Simulation summary

rutile TiO2 in P42/mnm, Mg on Ti's site next to a vacancy of O, charge -1, spin 1/2, about C1 symmetry, nucleus: Ti with 6 O at 1.92 to 2.00 Å, 3.58 Å from the atom with the most spin, mean of 2 alike
functional: r2SCAN on HSE06 geometries
remark: hardly checked against measurements for such a metal; the orbital term is left out, and may be large; in a test radical the isotropic part was over 25% off the all-electron value
axial component of the ⁴⁷Ti hyperfine tensor, (A∥ − a_iso)/2: -0.39 MHz